Calculated properties

[PET-MAD-S 1.6 (machine-learned potential)] Mn₈VW₃ (P3m1, no. 156), -1.2% isotropic strain within the (0001) plane: E_strain = 4.126 meV atom⁻¹, avg. in-plane stress (+ = tension) = -4.761 GPa
[PET-OMat-S (machine-learned potential)] Ni₃Pd₃Fe₂ (Pm, no. 6), -0.75% isotropic strain within the (001) plane: E_strain = 1.436 meV atom⁻¹, avg. in-plane stress (+ = tension) = -2.420 GPa
[r2SCAN meta-GGA] ZrHf₃Sb₂As₂ (P-3m1, no. 164), under biaxial strain of +3% in the (10-10) plane, other dimensions fixed: E_strain = 31.59 meV atom⁻¹, avg. in-plane stress (+ = tension) = 7.314 GPa
[PET-OMat-S (machine-learned potential)] Cu₅NiPt₄ (P4/mmm, no. 123), +1% isotropic strain within the (001) plane: E_strain = 0.834 meV atom⁻¹, avg. in-plane stress (+ = tension) = 0.901 GPa
[r2SCAN meta-GGA] ZrCaSeO₆ (P312, no. 149), -1.6% isotropic strain within the (11-20) plane: E_strain = 4.021 meV atom⁻¹, avg. in-plane stress (+ = tension) = -2.840 GPa
[PET-OMAD-S (machine-learned potential)] Co₉TaHf₂ (R-3m, no. 166), +2.25% isotropic strain within the (0001) plane: E_strain = 16.88 meV atom⁻¹, avg. in-plane stress (+ = tension) = 9.410 GPa
[PET-OMat-S (machine-learned potential)] AlCr₈ (I4/mmm, no. 139), uniaxially strained by +1% along [001]: E_strain = 1.109 meV atom⁻¹, stress along the uniaxial loading direction (positive for tension) = 2.974 GPa
[PET-OMat-S (machine-learned potential)] AgOsTaO₆ (P312, no. 149), under biaxial strain of +2% in the (0001) plane, other dimensions fixed: E_strain = 8.715 meV atom⁻¹, avg. in-plane stress (+ = tension) = 5.144 GPa
[PET-OMAD-S+D3(BJ) (machine-learned potential)] ordered GaTe₀.₂₅Se₀.₇₅ (P6₃mc, no. 186), uniaxial strain ∥ [1-100]: +1.5%, transverse dimensions constant: E_strain = 1.471 meV atom⁻¹, stress along the uniaxial loading direction (positive for tension) = 1.276 GPa
[BLYP] Bi₂Ca₅O₂ (P4/mmm, no. 123), under biaxial strain of +3.6% in the (001) plane, other dimensions fixed: E_strain = 22.14 meV atom⁻¹, avg. in-plane stress (+ = tension) = 3.725 GPa
[PET-MAD-S 1.6 (machine-learned potential)] Hg₂Cd₃SSe₄ (R3m, no. 160), uniaxially strained by +2% along [0001]: E_strain = 1.954 meV atom⁻¹, stress along the uniaxial loading direction (positive for tension) = 1.147 GPa
[rigid-ion Morse (force field)] rutile SnO₂ (P4₂/mnm, no. 136), +1.5% [110]/[001] shear strain: E_strain = 1.054 meV atom⁻¹, shearing stress = 1.882 GPa
[r2SCAN meta-GGA] ordered HgS₀.₂Te₀.₈ (Imm2, no. 44), +3% isotropic strain within the (010) plane: E_strain = 12.44 meV atom⁻¹, avg. in-plane stress (+ = tension) = 1.961 GPa
[r2SCANh+SOC] SnSi₄Ge₄C (Cm, no. 8), under biaxial strain of +2.25% in the (100) plane, other dimensions fixed: E_strain = 12.94 meV atom⁻¹, avg. in-plane stress (+ = tension) = 4.431 GPa
[PET-OMAD-S (machine-learned potential)] ordered RhIn₀.₂₅Al₀.₇₅ (P4/mmm, no. 123), -3% isotropic strain within the (001) plane: E_strain = 10.22 meV atom⁻¹, avg. in-plane stress (+ = tension) = -3.955 GPa
[PET-OMAD-S (machine-learned potential)] PtVTi₂N (P4/mmm, no. 123), -1% isotropic strain within the (110) plane: E_strain = 3.199 meV atom⁻¹, avg. in-plane stress (+ = tension) = -4.094 GPa